Simulation summary

Formula; Method; Ev(As2O5) - Ev(ZnSnAs2) [eV]; Ec(As2O5) - Ec(ZnSnAs2) [eV]
P212121 As2O5(100) on I-42d ZnSnAs2(100); r²SCAN+rVV10 with HSE06 band edges; -4.01; -0.86